Simulation summary

HSE03 predicts that hexagonal Mn₆NiBi₂ (P6̄2m, hexagonal) (biaxially strained by -1% in the (101̄0) plane) has a N(E) within ~0.2 eV of E_F of 0.197 states/eV per atom, a largest single-site spin moment (m_max) of 4.478 μ_B, an elastic strain energy of 0.858 meV atom⁻¹ and a mean in-plane stress σ_∥ (positive = tensile) of -0.701 GPa.
LAK gives monoclinic NbWCN (Pm, monoclinic) a N(E) within ~0.2 eV of E_F of 0.286 states/eV per atom.